- Y-doped wurtzite Al0.75Sc0.25N with Y on 8.33% of cation sites, (0001) layer biaxially strained by -1%, one Al32Sc12Y4N48 quasirandom cell, no configurational averaging: r²SCAN+rVV10 (remark: not checked against measurements) longitudinal wave velocity along the c axis at constant electric displacement 8.85 km/s
- wurtzite GaN with Y on 33.3% of the cation sites, stress-free, one quasi-random Ga32Y16N48 cell: r2SCAN (remark: not checked against measurements) longitudinal wave velocity along the c axis at constant electric displacement 6.52 km/s
- wurtzite-phase AlN in which 12.5% of the cations are replaced by magnesium and 12.5% by hafnium, with the substituents filling neighboring basal cation layers one by one, variable-cell relaxation to zero stress, Al36Mg6Hf6N48 supercell: HSE06 longitudinal wave velocity along the c axis at constant electric displacement 8.74 km/s
- wurtzite GaN with Li on 12.5% of the cation sites and Hf on 25% of the cation sites, stress-free, one quasi-random Ga30Hf12Li6N48 cell: r²SCAN+rVV10 (remark: not checked against measurements) longitudinal wave velocity along the c axis at constant electric displacement 5.54 km/s
- Gd-doped wurtzite GaN with Gd on 8.33% of cation sites, (0001) layer biaxially strained by -1%, one Ga44Gd4N48 quasirandom cell, no configurational averaging: r²SCAN+rVV10 (remark: not checked against measurements) longitudinal wave velocity along the c axis at constant electric displacement 7.46 km/s
- wurtzite GaN with Gd on 33.3% of the cation sites, (0001) film at +3% biaxial strain, one quasi-random Ga32Gd16N48 cell: r2SCAN (remark: not checked against measurements) longitudinal wave velocity along the c axis at constant electric displacement 5.83 km/s
- Si-substituted wurtzite Al0.75Sc0.25N (cation-site fraction 12.5%) with compensating cation vacancies (cation-site fraction 4.17%), fully relaxed, single Al28Sc12Si6N48 SQS: HSE06 longitudinal wave velocity along the c axis at constant electric displacement 9.32 km/s
- B-doped wurtzite GaN with B on 8.33% of cation sites, (0001) layer biaxially strained by 0%, one Ga44B4N48 quasirandom cell, no configurational averaging: PBEsol (remark: not checked against measurements) longitudinal wave velocity along the c axis at constant electric displacement 8.14 km/s
- wurtzite AlN with Li on 16.7% of the cation sites and Ta on 16.7% of the cation sites, stress-free, one quasi-random Al32Li8Ta8N48 cell: PBEsol longitudinal wave velocity along the c axis at constant electric displacement 6.49 km/s
- GaN (wurtzite), Ca content 16.7% and Hf content 16.7% of cation sites, fully relaxed, single Ga32Ca8Hf8N48 SQS: HSE06 (remark: not checked against measurements) longitudinal wave velocity along the c axis at constant electric displacement 6.15 km/s
- La-doped wurtzite AlN with La on 25% of cation sites, fully relaxed, single Al36La12N48 SQS: PBEsol longitudinal wave velocity along the c axis at constant electric displacement 7.65 km/s
- AlN (wurtzite), Zn content 16.7% and Ti content 16.7% of cation sites, (0001) layer biaxially strained by +1%, one Al32Zn8Ti8N48 quasirandom cell, no configurational averaging: r²SCAN+rVV10 (remark: not checked against measurements) longitudinal wave velocity along the c axis at constant electric displacement 8.86 km/s
- Sc-doped wurtzite AlN with Sc on 16.7% of cation sites, fully relaxed, single Al40Sc8N48 SQS: LDA longitudinal wave velocity along the c axis at constant electric displacement 9.63 km/s
- GaN (wurtzite), Mg content 4.17% and Ta content 2.08% of cation sites, fully relaxed, single Ga45Mg2TaN48 SQS: r2SCAN (remark: not checked against measurements) longitudinal wave velocity along the c axis at constant electric displacement 7.90 km/s
- B-doped wurtzite AlN with B on 16.7% of cation sites, (0001) layer biaxially strained by -3%, one Al40B8N48 quasirandom cell, no configurational averaging: PBEsol (remark: not checked against measurements; linear only in small strains) longitudinal wave velocity along the c axis at constant electric displacement 9.99 km/s
- B-substituted wurtzite AlN (8.33% of all cation sites) with neighboring c-plane cation layers filled one by one, variable-cell relaxation to zero stress, Al44B4N48 supercell: PBEsol longitudinal wave velocity along the c axis at constant electric displacement 11.01 km/s
- Ca-doped wurtzite ZnO with Ca on 25% of cation sites, (0001) layer biaxially strained by -1%, one Zn36Ca12O48 quasirandom cell, no configurational averaging: LDA (remark: not checked against measurements) longitudinal wave velocity along the c axis at constant electric displacement 6.09 km/s
- Si-substituted wurtzite AlN (cation-site fraction 18.8%) with compensating cation vacancies (cation-site fraction 6.25%), fully relaxed, single Al36Si9N48 SQS: PBEsol longitudinal wave velocity along the c axis at constant electric displacement 10.40 km/s
- Sc-doped wurtzite AlN with Sc on 25% of cation sites, (0001) layer biaxially strained by -1%, one Al36Sc12N48 quasirandom cell, no configurational averaging: PBEsol (remark: not checked against measurements) longitudinal wave velocity along the c axis at constant electric displacement 9.24 km/s
- Sc-doped wurtzite GaN with Sc on 50% of cation sites, (0001) layer biaxially strained by -1%, one Ga24Sc24N48 quasirandom cell, no configurational averaging: r2SCAN (remark: not checked against measurements) longitudinal wave velocity along the c axis at constant electric displacement 6.80 km/s
- AlN (wurtzite), Zn content 4.17% and Ti content 4.17% of cation sites, fully relaxed, single Al44Zn2Ti2N48 SQS: LDA longitudinal wave velocity along the c axis at constant electric displacement 10.41 km/s
- w-AlN:(Si,C) with Si substituting 8.33% of cations and C substituting 8.33% of anions, fully relaxed, single Al44Si4C4N44 SQS: LDA longitudinal wave velocity along the c axis at constant electric displacement 10.98 km/s
- In-doped wurtzite Al0.83Sc0.17N with In on 2.08% of cation sites, fully relaxed, single Al39Sc8InN48 SQS: r²SCAN+rVV10 longitudinal wave velocity along the c axis at constant electric displacement 9.73 km/s
- GaN (wurtzite), Sr content 16.7% and Ge content 16.7% of cation sites, fully relaxed, single Ga32Sr8Ge8N48 SQS: r²SCAN+rVV10 (remark: not checked against measurements; linear only in small strains) longitudinal wave velocity along the c axis at constant electric displacement 6.16 km/s